According to SevenNet-l3i5 (machine-learned potential), rhombohedral lanthanum silver oxide LaAgO2 (space group R-3m, #166) has a bulk elastic modulus of 95 GPa.
According to MACE-MPA-0 (machine-learned potential), WCoCuAl (space group Pmm2) (remark: doubtful: it relaxed to a cell whose proportions differ from the given one's by over 8%) has a bulk elastic modulus of 219 GPa.
At the DFT-LDA level, hexagonal cadmium sulfide CdS (space group P63mc, #186) (in the unit cell of CdSe) shows a bulk elastic modulus of 36 GPa. Experiment gives unstrained CdS (greenockite, P63mc) a bulk modulus of 60.7 GPa (single crystal, 298 K, adiabatic, constant electric field).
At the MACE-MPA-0 (machine-learned potential) level, L12 NbIr3 (in the unit cell of ZrIr3) shows a bulk elastic modulus of 278 GPa.
At the DFT (PBE) level, Al (space group Fm-3m) shows a bulk elastic modulus of 80 GPa. Experimentally, Al (Fm-3m) has a bulk modulus of 77 GPa (polycrystal, rolled).
According to PET-OMat-S (machine-learned potential), orthorhombic platinum cobalt silicide PtCoSi2 (space group Pmc21, #26) has a bulk elastic modulus of 183 GPa.
At the Stillinger-Weber (force field) level, trigonal Cd3SSeTe (space group P3m1, #156) shows a bulk elastic modulus of 50 GPa.
At the PET-OMat-S (machine-learned potential) level, orthorhombic InBAsSb (space group Pmm2, #25) (remark: doubtful: it relaxed to a cell whose proportions differ from the given one's by over 8%) shows a bulk elastic modulus of 59 GPa.
At the DFT (PBE) level, wurtzite InP (space group P63mc, #186) shows a bulk elastic modulus of 59 GPa. Experimentally, InP (F-43m) has a bulk modulus of 73 GPa.
According to MACE-MPA-0 (machine-learned potential), tetragonal RuNiAgAl2 intermetallic (space group I4mm, #107) has a bulk elastic modulus of 104 GPa.
At the PBE+D3(BJ) level, La4S3Te3 (space group R3m) shows a bulk elastic modulus of 31 GPa.
According to MACE-MPA-0 (machine-learned potential), Li16Ta2As8O (space group R-3) has a bulk elastic modulus of 39 GPa.
According to PET-OMAD-S+D3(BJ) (machine-learned potential), tetragonal Al2AsSb (space group P-4m2, #115) has a bulk elastic modulus of 62 GPa.
According to MACE-MPA-0 (machine-learned potential), tetragonal barium strontium hafnium oxide BaSr2Hf3O9 (space group P4/mmm, #123) has a bulk elastic modulus of 162 GPa.
At the DFT (PBEsol) level, cubic Zr3Al intermetallic (space group Pm-3n, #223) (in the unit cell of Nb3Al) shows a bulk elastic modulus of 198 GPa.
According to PET-OMat-S (machine-learned potential), monoclinic TiTaRu2 intermetallic (space group P2/m, #10) has a bulk elastic modulus of 205 GPa.
At the DFT (PBEsol) level, tetragonal Bi2O2Te (space group I4/mmm, #139) shows a bulk elastic modulus of 81 GPa.
At the PET-OMat-S (machine-learned potential) level, orthorhombic Ga3P2As (space group Imm2, #44) (in the unit cell of In3P2As) shows a bulk elastic modulus of 17 GPa.
At the PET-MAD-S 1.6 (machine-learned potential) level, GaVC2 (space group R3m) shows a bulk elastic modulus of 168 GPa.
At the PET-OMat-S+D3(BJ) (machine-learned potential) level, trigonal Hf5S8Se2 (space group P-3m1, #164) shows a bulk elastic modulus of 41 GPa.
According to PBE+D4, orthorhombic indium arsenide InAs (space group Immm, #71) has a bulk elastic modulus of 69 GPa. In the lab, InAs (zincblende, F-43m) shows a bulk modulus of 60 GPa.
According to MACE-MPA-0 (machine-learned potential), tetragonal magnesium zirconium tin oxide Mg2ZrSnO6 (space group P4/mmm, #123) has a bulk elastic modulus of 166 GPa.
According to DFT (PBEsol), trigonal tantalum niobium phosphide Ta2NbP3 (space group P-3m1, #164) has a bulk elastic modulus of 193 GPa.
At the DFT (PBE) level, tetragonal hafnium titanium nitride HfTiN2 (space group P4/mmm, #123) shows a bulk elastic modulus of 266 GPa.